Simulation summary

VCrP<sub>2</sub>Se<sub>8</sub> (C2), freestanding sheet, number of layers: 2 by rVV10 -> workfunction 5.16 eV
beta-Ag2Te (P21/c), (010) surface, 8.8 Å film by DFT (LDA) -> workfunction 4.91 eV